Calculated properties

DFT-PBEsol gives a neutral Te vacancy defect (site 1 of 3) in ordered CdSe0.375Te0.625 (Cm, #8) (32-site supercell) a calculated max. energy gap near EF of 0.967 eV and a calculated energy of the lowest unoccupied state relative to the highest occupied state of 0.967 eV.
M11 gives Ga4Al2N3P3 (P2, #3) a calculated max. energy gap near EF of 4.972 eV and a calculated energy of the lowest unoccupied state relative to the highest occupied state of 4.972 eV.
DFT-HSE06 predicts that a Ge-on-C substitution in PtZnC4N4 (P4_2/mcm, #132) (1/16 substitution) has a calculated max. energy gap near EF of 4.083 eV and a calculated energy of the lowest unoccupied state relative to the highest occupied state of 4.083 eV.
DFT-HSE06 predicts that KNbO3 (Amm2) has a calculated max. energy gap near EF of 3.418 eV and a calculated energy of the lowest unoccupied state relative to the highest occupied state of 3.418 eV.